Computed values

formula & space group & theory & result \\
\hline
Zr$_2$HfP(201) surface & P4$_2$/n, #86 & r2SCAN & E$_{surf}$ 2.00 J/m^2 \\
Cd$_4$MgO$_5$ & R$\bar{3}$m, #166 & r²SCAN+rVV10 & incompressibility 155 GPa \\
Li2MgHf2N4 & Pm & r2SCAN & formation enthalpy -1.41 eV per atom \\
Os$_5$TaTi$_3$Ge(103) surface & P2$_1$/m, #11 & r2SCAN & electron work function 4.70 eV \\